When the (110) surface plane of antiperovskite Sc3InC is calculated with r2SCAN+rVV10, the specific surface energy is 2.1 J m-2.
We ran the study of adsorption in HSE06 (starting from r2SCAN+rVV10's structures) on the (11-20) surface of InGaAsP (R3m) and found that its oxygen adsorption energy calculated with the HSE06 hybrid functional is 0.63 eV, its sulfur adsorption energy calculated with the HSE06 hybrid functional is -0.13 eV and its difference in adsorption energies (O minus S) at the HSE06 level is 0.76 eV.
We ran r²SCAN on P in dilute solid solution in diniobium carbide (P-3m1) and found that its enthalpy of solution of P substituting for C is -0.62 eV, its ΔH_sol(P on C site) at saturation is 2.17 eV and its P_C defect relaxation volume ΔV_rel is 9.0 Å³.
We ran r²SCAN on Ga in dilute solid solution in C49 hafnium disilicide (Cmcm) and found that its enthalpy of solution of Ga substituting for Si is -0.18 eV, its ΔH_sol(Ga on Si site) at saturation is -0.18 eV and its Ga_Si defect relaxation volume ΔV_rel is 1.7 Å³.
When InSbTe3 (P21/m) is calculated with r2SCAN+rVV10, the theoretical density is 6.39 g/cm³, the ΔE vs. competing phases is 13 meV atom⁻¹, the cohesive energy is 2.85 eV/atom and the DOS at the Fermi level is 0.04 per eV per atom.
When MgZnSnO4 (P4122) is calculated with r2SCAN+U, scaled to measurement, the Mn²⁺ luminescence energy from r2SCAN+U is 2.53 eV.
When La6Pt2N (P21/c) is calculated with HSE06, the theoretical bandgap energy is 0.0 eV.
When the (101) surface plane of Bi12In3TiO28 (P1) is calculated with r²SCAN (remark: may be polar), the specific surface energy is 0.7 J m-2.
We ran r2SCAN+rVV10 on Ba2CaTeO6 (Fm-3m) and found that its incompressibility is 122 GPa.
We ran r²SCAN on InGaO2 (R-3m) and found that its enthalpy of formation is -1.6 eV/atom.
When Ag2GaAlO4 (P2/m) is calculated with r²SCAN, the rigidity modulus is 55 GPa and the Young's modulus (Y) is 150 GPa.
When Ba2PtSn6 (Amm2) is calculated with r2SCAN+rVV10, the total magnetic moment per atom is 0.0 μB per atom.